{"formula": "ScGaN2", "sg": "#8", "case": "uniaxial strain ∥ [010]: +1%", "xc": "PBEsol", "frequency of the lowest Γ-point optical mode (negative values denote imaginary frequencies) [cm⁻¹]": 131.8}
{"formula": "RbNaAg2Se2", "sg": "#164", "xc": "PBEsol", "frequency of the lowest Γ-point optical mode (negative values denote imaginary frequencies) [cm⁻¹]": 46.71}
{"formula": "wurtzite BAs", "sg": "P63mc", "experiment": "BAs (F-43m): thermal conductivity = 1000 W/(m K); BAs (zincblende, F-43m): thermal conductivity = 1300 W/(m K) (single crystal, 298 K), thermal conductivity = 1260 W/(m K) (single crystal, 298 K, isotopically pure 10B, highest of many spots, time-domain thermoreflectance)", "xc": "PBEsol", "frequency of the lowest Γ-point optical mode (negative values denote imaginary frequencies) [cm⁻¹]": 130.2, "relative permittivity εr (electronic contribution, averaged over directions)": 9.716, "mean phonon thermal conductivity κph at a temperature of 300 K [W/(m·K)]": 928.5, "κL (⊥ c, 300 K) [W/(m·K)]": 990.9, "c-axis lattice thermal conductivity at 300 K [W/(m·K)]": 803.8, "lattice thermal conductivity (κxx + κyy + κzz)/3 at 300 K with one isotope per element [W/(m·K)]": 1053}
{"formula": "Fe5Si", "sg": "#65", "xc": "r2SCAN", "frequency of the lowest Γ-point optical mode (negative values denote imaginary frequencies) [cm⁻¹]": 127.7}
{"formula": "Hf2Au3Cu", "sg": "#99", "xc": "PBEsol", "frequency of the lowest Γ-point optical mode (negative values denote imaginary frequencies) [cm⁻¹]": 55.97, "phonon-limited in-plane resistivity ρab at 300 K [μΩ-cm]": 56.21, "e-ph resistivity at 300 K (I ∥ c) [μΩ-cm]": 97.62, "λep": 0.314, "electron mean free path λ (300 K) [nm]": 5.046}
{"formula": "Ga4TeSeS2", "sg": "#8", "xc": "rVV10", "frequency of the lowest Γ-point optical mode (negative values denote imaginary frequencies) [cm⁻¹]": 55.64}
{"formula": "HfTi3Si2C6", "sg": "#156", "case": "-0.75% isotropic strain within the (0001) plane", "xc": "PBEsol", "frequency of the lowest Γ-point optical mode (negative values denote imaginary frequencies) [cm⁻¹]": 19.19}
{"formula": "Cs2ZnH4", "sg": "I4/mmm", "xc": "r2SCAN", "frequency of the lowest Γ-point optical mode (negative values denote imaginary frequencies) [cm⁻¹]": -465.8, "relative permittivity εr (electronic contribution, averaged over directions)": 4.257, "directionally averaged long-wavelength refractive index": 2.063, "birefringence (ne − no)": -0.199}
{"formula": "AgCuAl2O4", "sg": "P-6m2", "case": "-2.4% biaxial strain in the (0001) plane", "xc": "PBEsol", "frequency of the lowest Γ-point optical mode (negative values denote imaginary frequencies) [cm⁻¹]": 63.64, "relative permittivity εr (electronic contribution, averaged over directions)": 6.003, "directionally averaged long-wavelength refractive index": 2.450, "birefringence (ne − no)": -0.260}
{"formula": "HfAuAgZn", "sg": "F-43m", "xc": "WC", "frequency of the lowest Γ-point optical mode (negative values denote imaginary frequencies) [cm⁻¹]": 110.6}
{"formula": "La3LuCu4O4", "sg": "#107", "xc": "SevenNet-l3i5 (machine-learned potential)", "frequency of the lowest Γ-point optical mode (negative values denote imaginary frequencies) [cm⁻¹]": -72.18}
{"formula": "GaSeI", "sg": "C2/m", "xc": "LDA", "frequency of the lowest Γ-point optical mode (negative values denote imaginary frequencies) [cm⁻¹]": 29.77}
{"formula": "CoBi2O6", "sg": "#162", "xc": "r2SCAN", "frequency of the lowest Γ-point optical mode (negative values denote imaginary frequencies) [cm⁻¹]": 27.22}
{"formula": "Zn2InSb2", "sg": "#164", "xc": "HSE06", "frequency of the lowest Γ-point optical mode (negative values denote imaginary frequencies) [cm⁻¹]": 42.14}
{"formula": "InGaNAs", "sg": "R3m", "xc": "N12", "frequency of the lowest Γ-point optical mode (negative values denote imaginary frequencies) [cm⁻¹]": 32.93}
{"formula": "Ni4AlGe3", "sg": "Im-3m", "xc": "PET-OMat-S (machine-learned potential)", "frequency of the lowest Γ-point optical mode (negative values denote imaginary frequencies) [cm⁻¹]": 11.53}
{"formula": "HfSnSe2Te2", "sg": "P-3m1", "xc": "r2SCAN+D3(BJ)", "frequency of the lowest Γ-point optical mode (negative values denote imaginary frequencies) [cm⁻¹]": 21.64}
{"formula": "Y2CoRu3P4", "sg": "#21", "case": "+2% isotropic strain within the (001) plane", "xc": "HSE06", "frequency of the lowest Γ-point optical mode (negative values denote imaginary frequencies) [cm⁻¹]": 93.39}
{"formula": "CaFe2Si2", "sg": "#139", "case": "uniaxial strain ∥ [100]: +2%", "xc": "r2SCAN", "frequency of the lowest Γ-point optical mode (negative values denote imaginary frequencies) [cm⁻¹]": 160.4}
{"formula": "Mg4VO5", "sg": "#87", "xc": "r2SCAN", "remark": "not the ground state", "frequency of the lowest Γ-point optical mode (negative values denote imaginary frequencies) [cm⁻¹]": 266.6}
{"formula": "FeC2N2S2", "sg": "#12", "xc": "r2SCAN+rVV10", "remark": "not the ground state", "frequency of the lowest Γ-point optical mode (negative values denote imaginary frequencies) [cm⁻¹]": 125.3}
{"formula": "Rb4Se3S", "sg": "#156", "xc": "PBE0", "frequency of the lowest Γ-point optical mode (negative values denote imaginary frequencies) [cm⁻¹]": 35.47}
{"formula": "LuMo5", "sg": "#123", "xc": "r2SCAN", "remark": "doubtful", "frequency of the lowest Γ-point optical mode (negative values denote imaginary frequencies) [cm⁻¹]": 66.62}
{"formula": "MgSnS2", "sg": "P3m1", "xc": "BEEF-vdW", "frequency of the lowest Γ-point optical mode (negative values denote imaginary frequencies) [cm⁻¹]": 59.72}